First-principles data

PBEsol on HSE06 geometries predicts that a S–vacancy defect pair (S_P–Vac_In) in zinc blende indium phosphide (charge 0, spin 1, about Cs symmetry, nucleus: P with 3 In at 2.52 to 2.53 Å, 3.99 Å from the atom with the most spin) (remark: the ground state is unsure) has a Voronoi spin population of the atom of 0.103 electrons.